Calculated properties

gas-phase dissociation Mo(NtBu)2Br⁻ → Mo(NtBu)2 + Br⁻ / ωB97M-V//ωB97X-D3(BJ) (remark: not checked against measurements; a ground state's spin is unsure) / reaction energy for dissociation at 0 K 2.63 eV
gas-phase dissociation Se(SiMe3)F⁻ (rearranged) → SeF⁻ + SiMe3 / ωB97M-V//ωB97X-D3(BJ) (remark: not checked against measurements) / reaction energy for dissociation at 0 K 3.21 eV
gas-phase dissociation SnMe3(dmae)⁺ → SnMe3 + dmae⁺ (rearranged), dmae: 2-dimethylaminoethoxo / ωB97M-V//ωB97X-D3(BJ) (remark: not checked against measurements) / reaction energy for dissociation at 0 K 1.27 eV
gas-phase dissociation SiH3(vinyl)⁺ → SiH2(vinyl) + H⁺ / ωB97M-V//ωB97X-D3(BJ) (remark: not checked against measurements) / reaction energy for dissociation at 0 K 7.60 eV
gas-phase fragmentation of the GeF(OH)⁻ anion to Ge(OH)⁻ and atomic fluorine / ωB97M-V//ωB97X-D3(BJ) (remark: not checked against measurements) / reaction energy for dissociation at 0 K 5.49 eV
the gas-phase dissociation HfCl3I⁻ → HfCl2I + Cl⁻ / ωB97M-V//ωB97X-D3(BJ) (remark: not checked against measurements) / reaction energy for dissociation at 0 K 2.97 eV
neutral loss of GeHI2 from rearranged gaseous GeH2I2⁺ yielding H⁺ / ωB97M-V//ωB97X-D3(BJ) (remark: not checked against measurements) / reaction energy for dissociation at 0 K 7.48 eV
the gas-phase dissociation HfF4(SMe2)⁺ (in loosely held pieces) → HfF4 + Me2S⁺ / ωB97M-V//ωB97X-D3(BJ) (remark: not checked against measurements) / reaction energy for dissociation at 0 K 0.27 eV
gas-phase dissociation Mn(MeCp)(CO)2⁻ → Mn(CO)2 + MeCp⁻ / ωB97M-V//ωB97X-D3(BJ) (remark: not checked against measurements) / reaction energy for dissociation at 0 K 3.28 eV
the gas-phase dissociation Br2⁺ → Br⁺ + Br, parent molecule: bromine / ωB97M-V//ωB97X-D3(BJ) (remark: not checked against measurements) / reaction energy for dissociation at 0 K 3.14 eV
gas-phase elimination of the NH2⁻ anion from RuF(NH2)⁻ to leave RuF / ωB97M-V//ωB97X-D3(BJ) (remark: not checked against measurements) / reaction energy for dissociation at 0 K 4.14 eV
gas-phase dissociation Ru(allyl)(cod)⁺ → Ru(cod) + allyl⁺, cod: 1,5-cyclooctadiene / ωB97M-V//ωB97X-D3(BJ) (remark: not checked against measurements) / reaction energy for dissociation at 0 K 4.62 eV
gas-phase dissociation SiMe3(OEt)⁺ → SiMe2(OEt)⁺ + CH3 / ωB97M-V//ωB97X-D3(BJ) (remark: not checked against measurements) / reaction energy for dissociation at 0 K 0.67 eV
dissociation of gas-phase ZrFCl3⁺ into ZrFCl2⁺ and Cl / ωB97M-V//ωB97X-D3(BJ) (remark: not checked against measurements) / reaction energy for dissociation at 0 K 1.48 eV
gas-phase dissociation Ir(dmae)⁺ → Ir⁺ + dmae, dmae: 2-dimethylaminoethoxo / ωB97M-V//ωB97X-D3(BJ) (remark: not checked against measurements; a ground state's spin is unsure) / reaction energy for dissociation at 0 K 6.13 eV
the gas-phase dissociation MoMe(CO)3⁺ → MoMe(CO)2 + CO⁺ / ωB97M-V//ωB97X-D3(BJ) (remark: not checked against measurements) / reaction energy for dissociation at 0 K 8.63 eV
gas-phase dissociation MoO2EtCl⁺ → MoO2Et + Cl⁺ / ωB97M-V//ωB97X-D3(BJ) (remark: not checked against measurements) / reaction energy for dissociation at 0 K 7.28 eV
gas-phase elimination of the NH2⁻ anion from SnH2(NH2)2⁻ to leave SnH2(NH2) / ωB97M-V//ωB97X-D3(BJ) (remark: not checked against measurements; the ion is at best metastable) / reaction energy for dissociation at 0 K 2.21 eV
gas-phase dissociation AlH2Et⁻ → AlHEt⁻ + H / ωB97M-V//ωB97X-D3(BJ) (remark: not checked against measurements) / reaction energy for dissociation at 0 K 2.72 eV
gas-phase elimination of an atomic iodine anion from InI3⁻ to leave InI2 / ωB97M-V//ωB97X-D3(BJ) (remark: not checked against measurements) / reaction energy for dissociation at 0 K 2.03 eV
the gas-phase dissociation SiH⁻ → Si⁻ + H / ωB97M-V//ωB97X-D3(BJ) (remark: not checked against measurements) / reaction energy for dissociation at 0 K 2.94 eV
gas-phase elimination of an atomic chlorine anion from ZnCl(OH)⁻ to leave Zn(OH) / ωB97M-V//ωB97X-D3(BJ) (remark: not checked against measurements) / reaction energy for dissociation at 0 K 1.59 eV
the gas-phase dissociation VH3⁺ (rearranged) → VH2 + H⁺ / ωB97M-V//ωB97X-D3(BJ) (remark: not checked against measurements) / reaction energy for dissociation at 0 K 8.78 eV
gas-phase elimination of an atomic chlorine anion from SnCl(OH)2⁻ to leave Sn(OH)2 / ωB97M-V//ωB97X-D3(BJ) (remark: not checked against measurements) / reaction energy for dissociation at 0 K 1.69 eV
gas-phase dissociation ZrCl3(NEtMe)⁻ → ZrCl2(NEtMe)⁻ + Cl / ωB97M-V//ωB97X-D3(BJ) (remark: not checked against measurements) / reaction energy for dissociation at 0 K 5.30 eV
gas-phase dissociation LaH(vinyl)2⁻ → LaH(vinyl)⁻ + C2H3 / ωB97M-V//ωB97X-D3(BJ) (remark: not checked against measurements) / reaction energy for dissociation at 0 K 3.26 eV
gas-phase dissociation CF3CH=CHF⁺ → CHFCHCF2 + F⁺, parent molecule: (E)-1,3,3,3-tetrafluoropropene / ωB97M-V//ωB97X-D3(BJ) (remark: not checked against measurements) / reaction energy for dissociation at 0 K 11.71 eV
gas-phase dissociation GeH3(NHtBu)⁺ → GeH3 + NHtBu⁺ (rearranged) / ωB97M-V//ωB97X-D3(BJ) (remark: not checked against measurements) / reaction energy for dissociation at 0 K 0.21 eV
the gas-phase dissociation GaMe2(nBu)⁺ → GaMe(nBu) + CH3⁺ / ωB97M-V//ωB97X-D3(BJ) (remark: not checked against measurements) / reaction energy for dissociation at 0 K 5.02 eV
the gas-phase dissociation Zr(OMe)⁻ → Zr + OCH3⁻ / ωB97M-V//ωB97X-D3(BJ) (remark: not checked against measurements; an atom's spin-orbit lowering may be too small) / reaction energy for dissociation at 0 K 3.60 eV
the gas-phase dissociation RhCp(CO)(CNMe)⁺ → RhCp(CNMe)⁺ + CO, CNMe: methyl isocyanide / ωB97M-V//ωB97X-D3(BJ) (remark: not checked against measurements; far from the other functionals) / reaction energy for dissociation at 0 K 1.58 eV
gas-phase dissociation HfCp2H2⁻ → HfCpH2 + Cp⁻ / ωB97M-V//ωB97X-D3(BJ) (remark: not checked against measurements) / reaction energy for dissociation at 0 K 3.34 eV